optB88-vdW//rev-vdW-DF2 gives MeCpH adsorbed on Si-terminated PtSi(011) (axes b < a < c) (MeCpH: 1-methylcyclopentadiene) (remark: the same calculation in rev-vdW-DF2 missed its lab check) an adsorbate binding energy (negative = attractive) of -2.18 eV and a formation energy w.r.t. CH<sub>4</sub>(g) + H<sub>2</sub>(g) of 4.27 eV. RPBE-D3//r²SCAN+rVV10 gives EtOH adsorbed on α-cristobalite SiO2(101) with 4.9 Si-CH3 per nm² (coverage 0.61 per nm², intact) (remark: not checked against measurements) an electronic adsorption energy ΔE<sub>ads</sub>, exothermic negative of -0.41 eV. rev-vdW-DF2//r²SCAN+rVV10 gives EtI adsorbed on hydroxylated monoclinic HfO2(-111), with 2.3 terminal OH and 2.3 bridging OH per nm² (coverage 0.76 per nm², intact) (remark: not checked against measurements) an electronic adsorption energy ΔE<sub>ads</sub>, exothermic negative of -0.70 eV. rev-vdW-DF2//r²SCAN+rVV10 gives aniline adsorbed on Si0.5Ge0.5(100)-(2×1), with one Cl on each dimer atom (coverage 0.82 per nm², intact) (remark: not checked against measurements; one random arrangement of the alloy) an electronic adsorption energy ΔE<sub>ads</sub>, exothermic negative of -0.46 eV. optB88-vdW//rev-vdW-DF2 predicts that RhCl(PF3)2 on Rh(111) (remark: the same calculation in rev-vdW-DF2 missed its lab check) has an adsorbate binding energy (negative = attractive) of -3.39 eV and a ΔE<sub>f</sub> (vs. Rh(s), HCl(g), HF(g), PH<sub>3</sub>(g), H<sub>2</sub>(g)) of -6.41 eV. RPBE-D3//r²SCAN+rVV10 predicts that O<sub>2</sub> adsorption on GaN(0001) covered by NH<sub>2</sub> on 0.75 and NH<sub>3</sub> on 0.25 of the top Ga atoms (coverage 0.95 per nm², intact) (remark: not checked against measurements; the slab has an unscreened polarization field) has an electronic adsorption energy ΔE<sub>ads</sub>, exothermic negative of -0.09 eV. rev-vdW-DF2 predicts that HF* on the Si-terminated RhSi(011) surface (MnP structure type, axes b < a < c) (remark: this method missed its lab check) has an adsorbate binding energy (negative = attractive) of -0.31 eV. RPA@PBEsol//r²SCAN+rVV10 predicts that AlMe2Cl adsorbed on amorphous Si3N4 with 4.3 F and 4.3 NH per nm² (coverage 0.86 per nm², intact) (remark: not checked against measurements; one small patch, and a learned potential made the glass; counts from the monomer, though the vapour can be largely dimers; the surface is metastable, as it has a lower form) has an electronic adsorption energy ΔE<sub>ads</sub>, exothermic negative of -1.12 eV.